compound, space group, method, result
C₁₀H₁₅As₅Cu₂FeI₂, "P-1, No. 2", r2SCAN+rVV10 shifted to the HSE06 gap, refractive index at 589 nm in a direction 36° from the b axis 2.32; refractive index n at 3° from [100] (λ = 589 nm) 2.49; refractive index at 589 nm at 18° to the c axis 2.61
Rb₂V₃MoF₁₂, "R-3m, No. 166", r2SCAN+U, formation energy -3.05 eV atom⁻¹
La6ZnBi2, P-62m, r2SCAN+rVV10, bulk modulus B 45 GPa
Ti₅WCo₄, "P4/mmm, No. 123", r2SCAN, elastic stiffness C11 258 GPa; elastic stiffness C12 130 GPa; elastic stiffness C13 114 GPa; elastic stiffness C33 263 GPa; elastic stiffness C44 83.9 GPa; elastic stiffness C66 83.3 GPa
Sr3YPd8, R3m, r2SCAN, unscreened Drude plasma energy 3.11 eV; unscreened plasma energy (minimum over polarisation directions) 2.97 eV; position of the lowest plasmon resonance 8.16 eV; plasmonic figure of merit −ε′/ε″ at 633 nm 0.27; total solar absorptance of an opaque surface 44 %; visible light transmission (VLT) through a 10 nm film 27 %
FrGdHgS₃, "Cmcm, No. 63", HSE06, computed VBM–CBM gap 2.93 eV
CH₆MnN₁₀, "P2₁/c, No. 14", r2SCAN+rVV10, energy above hull (E_hull) 301 meV/atom; cohesive energy Ec 4.02 eV atom⁻¹; ρ 1.85 g/cm^3
Mg₃Ga₈, "Immm, No. 71", r2SCAN, number of 4s electrons per gallium atom in filled states 1.1; centre of gravity of the occupied Ga 4s states with respect to the Fermi energy -7.00 eV; number of 4p electrons per gallium atom in filled states 2.5; centre of gravity of the occupied Ga 4p states with respect to the Fermi energy -3.74 eV
Y₆BSe₃S₂, "C2/m, No. 12", r2SCAN, R(450 nm) 19 %; R(550 nm) 24 %; R(633 nm) 32 %; R(650 nm) 33 %
TaFe₄Al, "F-43m, No. 216", r2SCAN, D(EF) with spin-orbit interaction 0.52 per eV per atom; cohesive energy with SOC 5.07 eV atom⁻¹
Sr₂NiPtAl₄, "Amm2, No. 38", r2SCAN, D(EF) with spin-orbit interaction 0.46 per eV per atom
TaPd₂Pt₈, "C2/m, No. 12", r2SCAN, "abs. cross section per particle volume (small sphere in water, 400–700 nm) 12 μm²/μm³; abs. cross section per particle volume (small sphere in water, 700–1350 nm) 2.5 μm²/μm³"
TaRhGa2, P4/mmm, r2SCAN, zz component of the Ga electric-field-gradient tensor in its principal axis system -3.98 ×10²¹ V/m²; asymmetry parameter η of the Ga EFG tensor 0.00; magnitude of CQ(Ga) 16.5 MHz; highest NQR transition frequency for Ga 8.23 MHz
KRu(PO₄)₂, "P-1, No. 2", r2SCAN, zz component of the K electric-field-gradient tensor in its principal axis system -1.94 ×10²¹ V/m²; asymmetry parameter η of the K EFG tensor 0.17; magnitude of CQ(K) 2.82 MHz; highest NQR transition frequency for K 1.42 MHz; zz component of the Ru electric-field-gradient tensor in its principal axis system 2.65 ×10²¹ V/m²; asymmetry parameter η of the Ru EFG tensor 0.56
Ca2CeS4, Pbam, r2SCAN, "electron DOS effective mass 31 m_0; NC (300 K) 4.4e+21 cm⁻³; energy difference between the first and second conduction bands 0.00 eV; hole mass 1.8 m_0; m*_DOS,h 3.5 m_0; valence-band effective DOS at 300 K 1.7e+20 cm⁻³"
ZrAgIn, "P-6m2, No. 187", r2SCAN, imaginary part of the interband dielectric function at 0.5 eV 38; imaginary part of the interband dielectric function at 0.75 eV 57; imaginary part of the interband dielectric function at 1 eV 37; imaginary part of the interband dielectric function at 1.25 eV 25; imaginary part of the interband dielectric function at 1.5 eV 23; imaginary part of the interband dielectric function at 2 eV 18